Computed values

compound  symmetry  theory  remark  formation energy [eV/atom]
TaVSe5  Pm  DFT-PBE  doubtful: it includes the strain energy of another functional's geometry  -0.41